DFT results

Formula  Space group  Functional  Result
CuZn2GaTe4  I-42m  an optimally tuned hybrid (PBE-based)  tuned share of exact exchange at short range 29.9 %; spread of the Wannier function that it's tuned on 7.00 Å²
MgNi3Si2  Imm2  PBEsol  net magnetic moment 0.00 μB/atom